compound; space group; system; theory; remark; result; experiment
B2AsN; P-4m2; -; r²SCAN; -; theoretical band-gap energy 0.17 eV; -
trigonal barium disilicide; P-3m1, #164; under +1.8% shear between [0001] and [1-100]; LDA; -; theoretical band-gap energy 0.00 eV; unstrained BaSi2 (phase not stated): band gap = 1.3 eV (indirect, approximate)
WPtAg; P4/nmm; -; EAM (force field); -; lowest zone-center optical phonon frequency (negative if imaginary) 46.31 1/cm; -
Ti2CuPdAl2; C2/m, #12; keeping the Zr2CuPdAl2 lattice; HSE06; -; theoretical band-gap energy 0.00 eV; -
K2BaTa2O7; I4/mmm, #139; -; LDA; -; mh* (harmonic average over directions) 1.633 m_0; -
ordered Cd0.75Zn0.25Se0.625Te0.375; P3m1, #156; -; HSE06; -; CBM effective mass 0.11 m_0; -
TaAu5; C2/m, #12; +3% (001) biaxial strain, out-of-plane dimension fixed; LDA; -; theoretical band-gap energy 0.00 eV; -
1T-HfSe2; P-3m1; +1.2% shear strain between [1-100] and [11-20]; rev-vdW-DF2; without LO-TO splitting; maximum zone-center phonon frequency (no LO-TO splitting) 215 1/cm; -
K2Na2Cd4Bi3As; I4mm, #107; -; HSE06; doubtful: it includes the strain energy of another functional's geometry; formation energy referenced to the P4mm phases of KNaCd2Bi2 and KNaCd2As2 14.22 meV per atom; -
C3BrN; P21/m, #11; at 1 GPa; SCAN+rVV10; -; atomic volume 16.7 Å³/atom; -
ordered NaCd0.5Zn0.5P; P-6m2, #187; -; PET-OMat-S (machine-learned potential); without LO-TO splitting; maximum zone-center phonon frequency (no LO-TO splitting) 328 1/cm; -
SnSi2Ge3; P3m1; -0.5% biaxial strain in the (0001) plane; r²SCAN; -; "DOS near EF (about ±0.2 eV) 0.032 states/eV per atom; elastic strain energy 0.719 meV per atom; average in-plane stress (tensile positive) -0.858 GPa"; -
V2Ir3; Immm, #71; at 12 GPa; HSE06; without LO-TO splitting; maximum zone-center phonon frequency (no LO-TO splitting) 317 1/cm; -
Mg3V2O8; Cmce; -; GAM; -; theoretical band-gap energy 3.12 eV; optical gap = 3.85 eV (fundamental absorption boundary, optical absorption)
Ba2Sr2Pd; P4/mmm; -; PBEsol; -; ΔHf -0.24 eV atom⁻¹; -
Rh2CuAl3; P4/mmm, #123; -; r²SCAN; -; "phonon-limited in-plane resistivity ρab at 300 K 6.596 micro-ohm cm; 300 K lattice-scattering resistivity along c 5.974 micro-ohm cm; electron-phonon coupling constant λ 0.154; electronic MFP λe (T = 300 K) 35.62 nm"; -